Simulation summary

Q: What does MS1 give for Sn<sub>2</sub>TiO<sub>4</sub> (#135) (remark: doubtful: it includes the strain energy of another functional's geometry)?
A: The formation energy is -2.12 eV/atom.

Task: estimate the SevenNet-0 (machine-learned potential) result for Ti<sub>3</sub>MoPt (#63).
Answer: formation energy -0.64 eV/atom

Q: What does SevenNet-0 (machine-learned potential) give for Cs<sub>2</sub>RbNbOF<sub>5</sub> (#107)?
A: The formation energy is -2.77 eV/atom.

Task: estimate the HSE06 result for Sc<sub>5</sub>AuAl<sub>4</sub> (#123) (remark: doubtful: it includes the strain energy of another functional's geometry).
Answer: formation energy -0.56 eV/atom

Q: What does r2SCAN give for Zr<sub>2</sub>SeS (#7)?
A: The formation energy is -1.67 eV/atom.

Task: estimate the HSE06 result for Ag<sub>4</sub>HgGe<sub>2</sub>S<sub>7</sub> (#9).
Answer: formation energy -0.32 eV/atom

Task: estimate the r2SCAN result for BaIrPtS5O (P1).
Answer: formation energy -0.76 eV/atom

Task: estimate the PET-MAD-S 1.6 (machine-learned potential) result for Ti<sub>4</sub>BiSb<sub>3</sub> (#146).
Answer: formation energy -0.44 eV/atom

Task: estimate the r²SCAN+SOC result for AuSn<sub>4</sub>Sb<sub>3</sub> (#31) (remark: doubtful: it includes the strain energy of another functional's geometry).
Answer: formation energy 0.02 eV/atom

Q: What does MACE-MPA-0 (machine-learned potential) give for Ge3Si2C (I-4m2)?
A: The formation energy is 0.34 eV/atom.

Q: What does PBEsol give for InAl<sub>2</sub>P<sub>3</sub> (#12)?
A: The formation energy is -0.23 eV/atom.

Task: estimate the PET-OMAD-S (machine-learned potential) result for TiTaMoRh (#216).
Answer: formation energy -0.44 eV/atom

Task: estimate the r²SCAN+D3(BJ)+SOC result for Hf<sub>2</sub>CuGa (#225).
Answer: formation energy -0.31 eV/atom

Task: estimate the PET-OMat-S (machine-learned potential) result for Ag<sub>2</sub>SiTe<sub>3</sub> (#36).
Answer: formation energy -0.08 eV/atom

Task: estimate the BLYP result for Ti<sub>5</sub>CrN<sub>6</sub> (#12) (remark: not the ground state; doubtful: it includes the strain energy of another functional's geometry).
Answer: formation energy -1.65 eV/atom

Task: estimate the LDA result for SnPtSSe<sub>3</sub> (#8) (remark: doubtful: it includes the strain energy of another functional's geometry).
Answer: formation energy -0.42 eV/atom

Q: What does PBEsol give for Rh<sub>4</sub>Al<sub>9</sub>In<sub>3</sub> (#1)?
A: The formation energy is -0.48 eV/atom.

Q: What does HSE06 give for Ba<sub>2</sub>Au<sub>5</sub>SbAs<sub>2</sub> (#115) (remark: doubtful: it includes the strain energy of another functional's geometry)?
A: The formation energy is -0.47 eV/atom.

Task: estimate the rMS-RPBEl result for BaNiSi (#129) (remark: doubtful: it includes the strain energy of another functional's geometry).
Answer: formation energy -0.45 eV/atom

Q: What does SG4 give for a sheet of SnBiSbTe4 (P2/m) (1 layer) (remark: doubtful: it includes the strain energy of another functional's geometry)?
A: The formation energy is -0.19 eV/atom.

Q: What does PBEsol give for Rb<sub>3</sub>Ag<sub>3</sub>As<sub>2</sub> (#166)?
A: The formation energy is -0.32 eV/atom.

Q: What does r²SCAN+rVV10 give for MoOBrCl<sub>3</sub> (#1)?
A: The formation energy is -1.28 eV/atom.

Q: What does PBEsol give for La<sub>5</sub>AuSn<sub>2</sub> (#55)?
A: The formation energy is -0.67 eV/atom.

Q: What does PBEsol give for HfTaNb<sub>2</sub>Ni<sub>4</sub>Si<sub>8</sub> (#107)?
A: The formation energy is -0.65 eV/atom.